Simulation summary

According to HSE06, TlInCr<sub>2</sub>O<sub>8</sub>·2H<sub>2</sub>O (space group #12) has a theoretical E<sub>g</sub> (direct) of 3.34 eV, a bandgap calculated with spin–orbit coupling (SOC) of 3.25 eV and a theoretical lowest direct energy gap with spin–orbit effects of 3.31 eV. According to HSE06, Li1 Mn2 O6 Sn1 (space group #1) has a theoretical E<sub>g</sub> (direct) of 1.61 eV. At the HSE06 level, C<sub>4</sub>H<sub>6</sub>N<sub>2</sub>O (space group #15) shows a theoretical E<sub>g</sub> (direct) of 5.76 eV and a bandgap calculated with spin–orbit coupling (SOC) of 5.76 eV. According to HSE06, Cd1 I8 Na6 (space group #225) has a theoretical E<sub>g</sub> (direct) of 3.50 eV, a bandgap calculated with spin–orbit coupling (SOC) of 3.22 eV and a theoretical lowest direct energy gap with spin–orbit effects of 3.22 eV. According to HSE06, MnNbO3F (space group P21/m) has a theoretical E<sub>g</sub> (direct) of 3.81 eV. According to HSE06, F2 Ir1 O1 (space group #29) has a theoretical E<sub>g</sub> (direct) of 0.79 eV. Experiment gives Be1 Te1 (F-43m) a band gap of 2.8 eV. Experiment gives Be1 Te1 (zinc blende, F-43m) a smallest direct gap of 4.1 eV (300 K, optical reflection). According to HSE06, Be1 Te1 (space group #166) has a theoretical E<sub>g</sub> (direct) of 3.42 eV, a bandgap calculated with spin–orbit coupling (SOC) of 2.30 eV and a theoretical lowest direct energy gap with spin–orbit effects of 3.08 eV. At the HSE06 level, C<sub>14</sub>H<sub>12</sub>F<sub>2</sub>N<sub>2</sub>O<sub>3</sub> (space group #2) shows a theoretical E<sub>g</sub> (direct) of 4.16 eV and a bandgap calculated with spin–orbit coupling (SOC) of 4.15 eV.